First-principles data

| crystal | case | functional | ionisation energy [eV] |
|---|---|---|---|
| PtSe2 | nanosheet | GGA-PBE | 5.7 |